| crystal | theory | remark | result |
|---|---|---|---|
| lone rhodium adatom at a B step on Rh(111) whose edge has tantalum in every second site | transition-state theory on RPBE with PBEsol's prefactor | the same calculation in r2SCAN+rVV10 missed its lab check on barriers; the added element's arrangement is assumed; the prefactor is assumed, and may be tenfold off | per-path rate constant for interlayer exchange down the step at 25 °C 1.1e+07 s⁻¹; per-path rate constant for interlayer exchange down the step at 100 °C 1.3e+08 s⁻¹; per-path rate constant for interlayer exchange down the step at 250 °C 2.1e+09 s⁻¹; per-path rate constant for interlayer exchange down the step at 400 °C 1e+10 s⁻¹ |
| a single Cu adatom at a B step (with a triangular microfacet), with Sn in every second site of its edge, of Cu(111) | transition-state theory on PBEsol with r2SCAN+rVV10's prefactor | the same calculation in r2SCAN+rVV10 missed its lab check on barriers; the adatom is metastable, as it's lower once it enters or rearranges the surface; the added element's arrangement is assumed; the prefactor is assumed, and may be tenfold off; only a scale, as the barrier is under 3 kT | per-path rate constant for interlayer exchange down the step at 25 °C 1.6e+11 s⁻¹; per-path rate constant for interlayer exchange down the step at 100 °C 2.6e+11 s⁻¹; per-path rate constant for interlayer exchange down the step at 250 °C 4.7e+11 s⁻¹; per-path rate constant for interlayer exchange down the step at 400 °C 6.5e+11 s⁻¹ |
| single Ir adatom at an Zn-substituted A-type step of Ir(111), with every second edge atom replaced by Zn | transition-state theory on RPBE with r2SCAN+rVV10's prefactor | the same calculation in r2SCAN+rVV10 missed its lab check on barriers; the adatom is metastable, as it's lower once it enters or rearranges the surface; the added element's arrangement is assumed; the prefactor is assumed, and may be tenfold off | per-path rate constant for interlayer exchange down the step at 25 °C 4.9e+10 s⁻¹; per-path rate constant for interlayer exchange down the step at 100 °C 1.1e+11 s⁻¹ |